| Formula | Symmetry | Case | Method | Result |
|---|---|---|---|---|
| wolframite-type MgWO4 | P2/c | -1.5% uniaxial deformation along [010], cell otherwise fixed | DFT-r2SCAN | energy relative to the unstrained cell 2.183 meV/atom; uniaxial stress, positive in tension -3.784 GPa |
| kotulskite (PdTe) | P6_3/mmc | +2.25% [1-100]/[0001] shear strain | SevenNet-l3i5 (machine-learned potential) | energy relative to the unstrained cell 0.539 meV/atom; shear stress 0.347 GPa |